First-principles data

tetragonal NaBaCdSb in P4/nmm was studied in r2SCAN, where its single-crystal elastic constant C11 equals 30.23 GPa, its single-crystal elastic constant C12 equals 15.94 GPa, its single-crystal elastic constant C13 equals 17.86 GPa, its single-crystal elastic constant C33 equals 31.12 GPa and its single-crystal elastic constant C44 equals 1.22 GPa.
Within LDA, Sn7SiC4 in P3m1 is found to have an electronic density of states near the Fermi level (within about 0.4 eV) of 0.285 states/eV per atom.
Within optPBE-vdW, B5N2Sb3 in Cm (remark: doubtful: it includes the strain energy of another functional's geometry) is found to have an E_form of 0.58 eV per atom.
orthorhombic TaRh2 in Immm was studied in PET-OMat-S (machine-learned potential), where its volume per atom equals 15.4 Å³ per atom.
Within r2SCAN+rVV10, WSnTe4 in Cm is found to have a volume per atom of 28.8 Å³ per atom.
Within PBEsol, orthorhombic Fe5RuPd4 in Cmmm is found to have an electronic density of states near the Fermi level (within about 0.2 eV) of 0.956 states/eV per atom, an electron spin polarization in an energy window around EF of -9.93 % and a highest spin magnetic moment among all atomic sites of 2.869 μ_B.
Within r2SCAN, CuCoSb2O7 in C2 (at 8 GPa) is found to have an electronic density of states near the Fermi level (within about 0.4 eV) of 0.207 states/eV per atom, an electron spin polarization in an energy window around EF of -74.35 % and a highest spin magnetic moment among all atomic sites of 2.742 μ_B.
Within MS-B86bl, trigonal ScGeIO6 in P312 (remark: doubtful: the cell's symmetry or starting geometry may have kept it from a lower structure) is found to have an electron effective mass of 0.72 m_0.
orthorhombic BaPbNCl in Pmm2 (at 6 GPa) was studied in MACE-MPA-0 (machine-learned potential), where its volume per atom equals 24.8 Å³ per atom.
Within optB88-vdW, C6I6 in P21/c is found to have a harmonic mean of the directional hole effective masses of 2.749 m_0.
Rb2FeSe2 in Ibam was studied in r2SCAN+rVV10, where its magnetic moment equals 0.80 Bohr magnetons per atom.
Within PET-OMat-S (machine-learned potential), A15 V3Co (+2% uniaxial strain along [110]) is found to have a volume per atom of 12.6 Å³ per atom.
C2Br4 in P21/c (at 2 GPa) was studied in r2SCAN+D3(BJ) (remark: doubtful), where its harmonic mean of the directional hole effective masses equals 1.813 m_0.
monoclinic Pb2Sn6Se7S in Cm was studied in MS0 (remark: doubtful: it includes the strain energy of another functional's geometry), where its E_form equals -0.38 eV per atom.
Within optPBE-vdW, rhombohedral Y5O in R-3m is found to have a volume per atom of 26.4 Å³ per atom.
Within r2SCAN, Ca2LaIn9 in I4/mmm (I4/mmm order with 67% unlike pairs) is found to have an electronic density of states near the Fermi level (within about 0.4 eV) of 0.490 states/eV per atom and a total energy with respect to the P4/mmm-ordered phase of 4.167 meV/atom.